Simulation summary

Compound & Space group & System & Functional & Remark & Result & lab value \\
\hline
gamma-CuBr & F-43m & - & HSE06 & - & calculated bandgap 1.30 eV & band gap 2.94 eV (cubic, 300 K, direct) \\
Ag3AsSe3 & R3c & -2% biaxial strain in the (0001) plane & PBE & - & electron effective mass m* 0.35 mₑ & - \\
TiPI & P3m1 & on the lattice of ZrPI & HSE06 & - & calculated bandgap 1.60 eV & - \\
GaAl2P3 & P3m1 & - & PBE+D3(BJ) & - & electron effective mass m* 0.34 mₑ & - \\
LiZnPSe4 & I-4 & on the lattice of LiZnPS4 & mBJ & - & orientationally averaged effective hole mass (harmonic average) 0.632 mₑ & - \\
PbCl2-type SnCl2 & - & +4.5% biaxial strain in the (100) plane & rev-vdW-DF2 & - & orientationally averaged effective hole mass (harmonic average) 1.126 mₑ; total energy per atom referenced to zero strain 10.37 meV/atom; average in-plane stress (tensile positive) 1.481 GPa & - \\
ordered Sn0.75Ge0.25O2 & Immm & +0.75% shear strain between [010] and [100] & PBE & - & total energy per atom referenced to zero strain 0.217 meV/atom; tangential stress 0.779 GPa & - \\
La & I4/mmm & - & PET-OMat-S (machine-learned potential) & doubtful: the cell is unstable against strain in DFT & second-order elastic constant C11 6.51 GPa; second-order elastic constant C12 58.94 GPa; second-order elastic constant C13 10.67 GPa; second-order elastic constant C33 42.48 GPa; second-order elastic constant C44 14.93 GPa & - \\
L10 PdAu & - & - & WC & - & calculated bandgap 0.00 eV & - \\
α-quartz-type GaAsO4 & - & - & PBEsol & - & lattice parameter a 4.988 Å; c 11.50 Å; ρ_calc 4.194 g/cm^3; average nearest-neighbor distance 1.736 Å & a = 4.986, c = 11.375 Å (α-quartz structure, 173 K, diffraction), density 4.2 g/cm³ (hexagonal) \\
ordered Hf0.75Zr0.25N & Cmmm & at 3 GPa & PBE & - & lattice parameter a 6.414 Å; cell length b 9.070 Å; c 3.205 Å; ρ_calc 12.16 g/cm^3; average nearest-neighbor distance 2.251 Å; minimum first-shell distance around N 2.234 Å & - \\
In2GaAlO6 & P-6m2 & - & PBEsol & - & second-order elastic constant C13 131.3 GPa; second-order elastic constant C33 289.5 GPa; second-order elastic constant C44 98.76 GPa; Poisson's ratio (Hill) 0.310; longitudinal sound speed in the polycrystalline material 6.883 km/s; polycrystalline transverse sound velocity 3.610 km/s & - \\
HfZrSnSiO8 & Pmmm & - & AM05 & - & calculated min. direct gap 1.700 eV & - \\
NiCuZn2 & Pmmm & +2.4% biaxial strain in the (010) plane & AM05 & - & electronic density of states near the Fermi level (within about 0.2 eV) 0.392 states/eV per atom; mean magnitude of the group velocity on the Fermi surface 6.826 10⁵ m/s; total energy per atom referenced to zero strain 2.500 meV/atom; average in-plane stress (tensile positive) 0.816 GPa & - \\
Sn3N4 & I-43d & at 20 GPa & MACE-MPA-0 (machine-learned potential) & - & mean atomic volume 11.0 Å³ per atom & - \\
Cu3S2Se & P-6m2 & - & PBEsol & - & lattice parameter a 3.801 Å; c 16.59 Å; ρ_calc 5.338 g/cm^3; average nearest-neighbor distance 2.241 Å; minimum first-shell distance around Cu 2.195 Å; longest Cu–X distance (X = first-shell neighbor) 2.341 Å & - \\